Computed values

Al2Mo3Nb3C4 [P-3m1], substitutional Ti impurity at the Mo site (6-fold site), dopant: Ti, 11.1%
functional: GGA-PBEsol
near-Fermi-level density of states (DOS, window half-width ≈ 0.4 eV): 0.416 states/eV per atom

Sn2SiGe3 [P3m1], substitutional Ga impurity at the Sn site (next to 3 Ge and 1 Si), 1 in every 8 substituted
functional: GGA-PBEsol
near-Fermi-level density of states (DOS, window half-width ≈ 0.4 eV): 0.149 states/eV per atom

WSnNb2S4Se4 [Pmm2]
functional: PBE+D3(BJ)
near-Fermi-level density of states (DOS, window half-width ≈ 0.4 eV): 0.452 states/eV per atom

Sn2CuAgNi4 [R-3m], neutral Cu vacancy defect, 32 atoms per supercell
functional: DFT-LDA
near-Fermi-level density of states (DOS, window half-width ≈ 0.4 eV): 0.547 states/eV per atom

Sn2S2SeTe [P3m1], substitutional Al impurity at the Sn site (next to 3 S and 3 Se), 1 in every 8 substituted
functional: r2SCAN+rVV10
near-Fermi-level density of states (DOS, window half-width ≈ 0.4 eV): 0.216 states/eV per atom

Sn3Ag5Co4 [P3m1]
functional: DFT-LDA
near-Fermi-level density of states (DOS, window half-width ≈ 0.4 eV): 0.812 states/eV per atom
spin polarization ratio near the Fermi energy: -40.80 %
largest on-site spin moment: 1.615 μ_B

C15 LaRu2 [Fd-3m], neutral La vacancy, 24-atom cell
functional: DFT-LDA
near-Fermi-level density of states (DOS, window half-width ≈ 0.4 eV): 1.527 states/eV per atom

Hf3CN2 [P-3m1], substitutional P impurity at the C site, 1 in every 4 substituted
functional: GGA-PBE
near-Fermi-level density of states (DOS, window half-width ≈ 0.4 eV): 0.293 states/eV per atom

rock-salt HfC [Fm-3m], Ge substituting for C, 1 in 16
functional: r2SCAN+rVV10
near-Fermi-level density of states (DOS, window half-width ≈ 0.4 eV): 0.133 states/eV per atom

Pd6SiGe2 [P-6]
functional: r2SCAN meta-GGA
near-Fermi-level density of states (DOS, window half-width ≈ 0.4 eV): 0.216 states/eV per atom

CrCuBr4 [P2/m], substitutional Te impurity at the Br site (next to 1 Cr and 2 Cu), 1 in every 16 substituted
functional: r2SCAN meta-GGA
near-Fermi-level density of states (DOS, window half-width ≈ 0.4 eV): 0.451 states/eV per atom
spin polarization ratio near the Fermi energy: 81.07 %
net spin magnetisation per cell: 11 μ_B
largest on-site spin moment: 3.118 μ_B

GeGaSbTe4, 2D sheet
functional: GGA-PBE
near-Fermi-level density of states (DOS, window half-width ≈ 0.4 eV): 0.412 states/eV per atom